Simulation summary

gaseous SiF2(NHtBu) (name: (tert-butylamido)difluorosilicon) was studied in G0W0@ωB97X-D3(BJ)//ωB97X-D3(BJ) (remark: not checked against measurements), where its binding energy of occupied level 13 counted down from the HOMO, degenerate levels counted once equals 15.5 eV, its binding energy of occupied level 14 counted down from the HOMO, degenerate levels counted once equals 15.8 eV, its binding energy of occupied level 15 counted down from the HOMO, degenerate levels counted once equals 15.9 eV, its binding energy of occupied level 16 counted down from the HOMO, degenerate levels counted once equals 16.2 eV, its binding energy of occupied level 17 counted down from the HOMO, degenerate levels counted once equals 16.6 eV and its binding energy of occupied level 18 counted down from the HOMO, degenerate levels counted once equals 16.6 eV.
Within r2SCAN+rVV10 on rescaled r2SCAN geometries, P trapped at a vacancy of Al in TiAlN2 in I41/amd (P next to 3 N, one Ti atom moved from its own site to a site of Al, including the vacancy's formation, P taken from PH3 with release of H2, removed Al referred to the pure element) (remark: not checked against measurements) is found to have a solution energy without ZPE correction of 4.84 eV and a zero-point-corrected dissolution energy (zero-point term from r²SCAN) of 4.67 eV.
Within LDA, Hf<sub>0.5</sub>Zr<sub>0.5</sub>O<sub>2</sub>, antipolar o-phase (Pbca), Sr on 3.12% of cation sites, 1.56% of O sites vacant for charge compensation and another 1.56% of O sites vacant without compensation (zero external stress, random alloy modelled by one Zr<sub>16</sub>Hf<sub>15</sub>SrO<sub>62</sub> SQS) (remark: not checked against measurements) is found to have a short lattice constant of the pseudocubic cell of 4.975 Å, a middle pseudocubic lattice parameter of 5.043 Å and a long-axis lattice parameter of the pseudocubic cell of 5.204 Å.
Within r2SCAN on r2SCAN+rVV10 geometries, a Zr atom (bonded to 4 N, and to O of the surface) of intact adsorbed Zr(NMe2)4 on surface of dried amorphous SiO<sub>2</sub>, with exposed Si atoms under strain and 1.4 free OH per square nanometre (θ = 0.69 nm⁻²) (remark: one small patch, and a learned potential made the glass; the surface is metastable, as it has a lower form) is found to have a ground-state Bader charge of Zr of 2.38 e, a Q<sub>Bader</sub> of Zr (final state, incl. core-hole charge) of 2.29 e and a gain in QTAIM electron population of the adsorbate due to the core hole (exaggerates the charge transfer) of 0.23.
Within binary-encounter-Bethe (BEB) theory on G0W0 levels//ωB97X-D3(BJ), gaseous GaF2I (name: difluoroiodogallium) (remark: not checked against measurements) is found to have a σ<sub>ion</sub> (total, electron impact, 12 eV) of 0.284 Å², a σ<sub>ion</sub> (total, electron impact, 15 eV) of 1.30 Å², a σ<sub>ion</sub> (total, electron impact, 20 eV) of 3.38 Å², a σ<sub>ion</sub> (total, electron impact, 30 eV) of 6.27 Å², a σ<sub>ion</sub> (total, electron impact, 50 eV) of 8.78 Å² and a σ<sub>ion</sub> (total, electron impact, 70 eV) of 9.48 Å².
A surface Ti atom (bonded to 7 Si, and to O of the adsorbate; level with the adsorbate-free surface's top heavy atom; one of 2 alike) beside intact adsorbed Mo(CO)6 on clean (001)-oriented C54 TiSi<sub>2</sub> surface (θ = 0.64 nm⁻²) was studied in r2SCAN+rVV10 (remark: the thin slab distorts; the surface is metastable, as it has a lower form; at best metastable, as a reacted form is lower), where its smallest bond length d(Ti–Si) equals 2.54 Å, its d<sub>max</sub>(Ti–Si) equals 2.89 Å and its distance from surface Ti to the bonded O atom of the adsorbate equals 2.14 Å.
Ca<sub>Si</sub> in 4H-silicon carbide in P6<sub>3</sub>mc (4H polytype, charge 0, spin 1, on the quasi-cubic site of Si, about Cs symmetry, nucleus: C with 3 Si at 1.81 to 1.82 Å and 1 Ca at 2.23 Å, 3.72 Å from the atom with the most spin) was studied in r2SCAN on HSE06 geometries (remark: in a test radical the isotropic part was over 25% off the all-electron value), where its ¹³C Fermi contact term a equals 11.4 MHz and its dipolar ¹³C hyperfine coupling constant T (A∥ = a<sub>iso</sub> + 2T) equals 9.10 MHz.
Ge hopping between interstitial positions in vanadium mononitride in P-6m2 was studied in r²SCAN, where its Bader charge on Ge at the saddle point equals 1.01 e, its transition-state germanium magnetic moment equals 0 Bohr magnetons, its transition-state relaxation volume equals 21.3 Å³, its closest Ge-N contact in the saddle-point configuration equals 1.73 Å and its closest Ge-V contact in the saddle-point configuration equals 2.10 Å.
Within r²SCAN, Ag segregated at the Σ5 (210)[001] symmetric tilt grain boundary in bcc W (solute on the W site 0.4 Å away from the interface plane, boundary area of 0.90 nm² per solute atom) (remark: this method missed its lab check) is found to have a segregation energy ΔE<sub>seg</sub> from a bulk W substitutional site (negative if bound) of -1.09 eV.
aqueous-phase [TiO(C<sub>4</sub>H<sub>6</sub>O<sub>5</sub>)(H<sub>2</sub>O)<sub>4</sub>]2+ (octahedral, singlet, ligand bound by 1 carboxyl O, protonated at alcohol O and carboxyl O ×2; ligand, in any protonation state: L-malate) was studied in B3LYP-D4/C-PCM with 12 explicit outer waters, where its average Ti–O bond distance for coordinated carboxy groups equals 2.506 Å, its ⟨r(Ti–O<sub>oxo</sub>)⟩ equals 1.631 Å, its average titanium–water bond length equals 2.048 Å, its number of H-bonds donated to outer-shell waters equals 9 and its number of HOH···solute hydrogen bonds from the outer waters equals 3.
H bound to the Si vacancy in pentatitanium trisilicide in P6<sub>3</sub>/mcm (H adjacent to 3 Ti, relative to the defect-free crystal and gas-phase H<sub>2</sub>, pure Si as reservoir for the removed Si) was studied in RPBE on rescaled r2SCAN geometries (remark: not checked against measurements), where its solution energy without ZPE correction equals 2.97 eV and its zero-point-corrected dissolution energy (zero-point term from r²SCAN) equals 3.03 eV.
An O atom (bonded to 1 Ga and 2 Zn at 1.85 to 1.91 Å) in a-In–Ga–Zn–O with cation ratio In:Ga:Zn = 1:1:4 (melt-quench model no. 6, without defects) was studied in LAK on r2SCAN geometries (remark: such values missed their lab check; a learned potential made the glass), where its ¹⁷O quadrupole coupling C_Q (eQV_zz/h) equals 4.38 MHz.
Within G0W0@ωB97X-D3(BJ)//ωB97X-D3(BJ), gaseous Te(CF3)2 (name: bis(trifluoromethyl)tellurium) (remark: not checked against measurements) is found to have a binding energy of occupied level 8 counted down from the HOMO, degenerate levels counted once of 17.9 eV, a binding energy of occupied level 9 counted down from the HOMO, degenerate levels counted once of 19.8 eV, a binding energy of occupied level 10 counted down from the HOMO, degenerate levels counted once of 20.6 eV, a binding energy of occupied level 11 counted down from the HOMO, degenerate levels counted once of 22.1 eV, a binding energy of occupied level 12 counted down from the HOMO, degenerate levels counted once of 23.8 eV and a binding energy of occupied level 13 counted down from the HOMO, degenerate levels counted once of 24.2 eV.
the reaction SiHCl3* → SiHCl2* + Cl* on Si-terminated PtSi(011) (axes b < a < c) precovered with 3.8 CH2CHCH2 per nm² (1.58 nm² cell) was studied in rev-vdW-DF2 (remark: this method missed its lab check on clean surfaces' barriers; the barrier may be too high, as the path starts above the reactants' lowest state; the layer rearranges into a higher form than its reference, and a lower one may exist; DFT didn't follow the whole path), where its transition-state energy relative to the adsorbed reactant equals 1.52 eV, its E<sub>a</sub>,rev (from separately adsorbed products) equals 2.30 eV and its saddle-point energy with respect to the gaseous reactant equals 1.08 eV.
polar orthorhombic (Pca21) ZrO2 with Ge on 3.12% of the cation sites and Sn on 3.12% of the cation sites (stress-free, one quasi-random Zr30GeSnO64 cell) was studied in HSE06, where its average low-frequency dielectric constant at constant strain equals 25.6, its static relative permittivity ε<sub>r</sub> along the long axis a at constant strain equals 20.3, its static dielectric tensor component ε<sub>22</sub> at constant strain equals 27.9 and its clamped static relative permittivity along the polar axis c equals 28.5.
Within DD-PBE0 on HSE06 geometries, C on O's site next to Mg on Al's site in alpha-Al2O3 in R-3c (charge -1, spin 1, about C1 symmetry, nucleus: O with 3 Al at 1.81 to 1.99 Å and 1 Mg at 2.08 Å, 2.65 Å from the atom with the most spin) is found to have a ¹⁷O isotropic hyperfine coupling constant of -16.6 MHz, a ¹⁷O anisotropic hfi parameter (A∥ − a)/2 of -4.69 MHz, a ¹⁷O nuclear quadrupole coupling e²Qq/h of 2.63 MHz and a Voronoi atomic spin population ρ of 0.054 electrons.